crystal	space group	functional	remark	result
Cs2B12I12	R-3	r2SCAN+rVV10	-	electron effective mass m* 1.20 m0
Zr6Rh16Si7	Fm-3m	DFT (r2SCAN)	-	stiffness matrix element C11 369 GPa; stiffness matrix element C12 157 GPa; stiffness matrix element C44 79.6 GPa
NdRhSi3	I4mm	DFT (r2SCAN)	metallic, and in good metals electrons carry most of the heat	Wiedemann–Franz electronic thermal conductivity at 300 K 25 W m-1 K-1; Pugh ratio (K/G) 1.98; longitudinal sound velocity 5.80 km/s; transverse acoustic velocity 3.19 km/s; average sound velocity 3.55 km/s; Debye temperature θ_D 407 K; amorphous limit of the lattice thermal conductivity 1.0 W m-1 K-1
C20H16N4O4	P-1	r2SCAN+rVV10 shifted to the HSE06 gap	-	long-wavelength index of refraction 1.89; ε_inf 3.57; n(589 nm) 1.97; birefringence in the long-wavelength limit 0.558; Δn at 589 nm 0.661; V_d 14
Ag6InSb	P-6m2	DFT (r2SCAN)	-	(ρλ)_max (worst transport axis) 17.0 ×10⁻¹⁶ Ω m²
MoCrCo2	P4/mmm	DFT (r2SCAN)	metallic, and in good metals electrons carry most of the heat	Pugh ratio (K/G) 1.69; longitudinal sound velocity 5.87 km/s; transverse acoustic velocity 3.38 km/s; average sound velocity 3.75 km/s; Debye temperature θ_D 484 K; amorphous limit of the lattice thermal conductivity 1.3 W m-1 K-1
K2CdNp3O12	P-1	r2SCAN+U	-	volume 19 Å^3/atom
VO(SO4) (vanadyl sulfate)	P-1	r2SCAN+U	-	net spin moment 0.1 Bohr magnetons per atom